Calculated properties

Within r2SCAN meta-GGA, an O atom (neighbours Ga at 1.84 Å (which has 4 O), Zn at 1.94 Å (4 O), In at 2.08 Å (5 O); 3.29 Å from the defect) at an O vacancy (charge 0; the missing O was bonded to 1 In, 1 Ga and 1 Zn; nearest metals Zn at 1.6 Å, Ga at 1.8 Å, In at 2.5 Å, Zn at 2.6 Å and In at 3.1 Å) in amorphous InGaZnO4 of low density (5.24 g/cm³) (remark: not checked against measurements; a learned potential made the glass; with the core hole its sign may differ) is found to have an initial-state contribution to the O 1s binding energy shift from the average over O atoms in the defect-free film of -0.19 eV and an initial-state ΔBE(O 1s) vs. the same atom without the defect of -0.87 eV. Within r2SCAN meta-GGA, an O atom (bonded to 1 Ga and 3 Zn; 2.68 Å from the defect) at an O vacancy holding two H (charge 0; as two H on metals; the missing O was bonded to 2 Ga and 1 Zn; nearest metals Zn at 1.9 Å, Ga at 1.9 Å, Ga at 2.1 Å, Ga at 3.0 Å and Ga at 3.1 Å) in amorphous In-Ga-Zn oxide (In:Ga:Zn = 1:1:4) (remark: not checked against measurements; a learned potential made the glass; includes a lasting rearrangement of the glass; with the core hole its sign may differ) is found to have an initial-state contribution to the O 1s binding energy shift from the average over O atoms in the defect-free film of 0.20 eV and an initial-state ΔBE(O 1s) vs. the same atom without the defect of -0.09 eV. Within r2SCAN meta-GGA, an O atom (bonded to 2 Ga and 1 Zn; to 3 Ga and 1 Zn without the defect; 2.58 Å from the defect) at an O vacancy holding one H (charge +1; as H on metal; the missing O was bonded to 2 Ga and 2 Zn; nearest metals Ga at 1.9 Å, Zn at 2.0 Å, Zn at 2.3 Å, Ga at 2.4 Å and Ga at 3.2 Å) in a-Ga-Zn-O (cation ratio Ga:Zn = 5:1) (remark: not checked against measurements; a learned potential made the glass; without the cell's charged background, about 0.2 eV higher per unit of positive charge; with the core hole its sign may differ) is found to have an initial-state contribution to the O 1s binding energy shift from the average over O atoms in the defect-free film of -0.14 eV and an initial-state ΔBE(O 1s) vs. the same atom without the defect of -0.24 eV.